Computed values

## Ga2AlBAs4 in Cm, (010) surface, 3.8 Å film
HSE results
conduction band minimum below the vacuum level: 3.6 eV

## Fr2 Pd3 Te4 in Fmmm, (1 1 0) slab, d_slab = 11.9 Å
GGA-PBEsol results
conduction band minimum below the vacuum level: 3.3 eV